(RPA+rSE)@PBEsol//r2SCAN+rVV10 run on initially clean (010) facet of α-phase MoO₃ with HF adsorbed to a surface density of 5.4 × 10¹⁴ molecules/cm², reaction HF(g) → HF(surface, split or whole), 1.29 nm² cell (remark: not checked against measurements; a rebuilt layer, which a real surface needn't reach; rSE may overbind here; the slab may be too thin) finished: average reaction energy from zero to this coverage = -0.57 eV
rev-vdW-DF2 run on the reaction CH2C(CH2)NCCH2* → CH2C(CH2)N* + CH2C* on Al-terminated θ-CuAl2(001) finished: C-N bond length in the transition state (breaking bond) = 2.14 Å, rigid-slab imaginary frequency at the first-order saddle point, given as a positive number = 226 cm⁻¹, transition-state net Bader charge of the adsorbate = -3.62 e, zero-point energy contribution to the forward activation barrier = -0.10 eV